## Bi₂Ru₂O₇(110)/TiPtGe(110) Schottky contact
r²SCAN+rVV10 with HSE06 band edges results
remark: this method failed a lab check: a barrier's change between two metals on one substrate
electron barrier: 1.26 eV
hole barrier: 0.24 eV

## I41md TaAs(101) on Cmcm BaPd(010)
r²SCAN+rVV10 results
work of separation: 1.57 J/m²
shortest distance across: 2.53 Å
contact potential: 3.33 eV

## TiGe₂(010)/Zr(0001)
r²SCAN+rVV10 results
work of separation: 3.24 J/m²
shortest distance across: 2.65 Å
contact potential: 0.34 eV

## VGe₂–β-Ga₂O₃(001) interface
r²SCAN with HSE06 band edges results
remark: this method failed its lab check
electron barrier: 0.44 eV
hole barrier: 3.75 eV

## Amm2 BaTiO3(100) on R-3m AgScO2(01-12)
r²SCAN+rVV10 results
work of separation: 1.27 J/m²
shortest distance across: 1.93 Å
interface dipole: 0.09 eV

## NbTe₂–InGaP₂(110) interface
r2SCAN results
interface energy: 0.75 J/m²

## P63/mmc Ti2AlC(0001) on P-4m2 CdZnTe2(100) [zincblende (110)]
r²SCAN+rVV10 with HSE06 band edges results
remark: this method failed a lab check: a barrier's change between two metals on one substrate
electron barrier: 0.22 eV
hole barrier: 1.31 eV

## PtGe–GaN(0001) interface
r2SCAN results
interface energy: 1.37 J/m²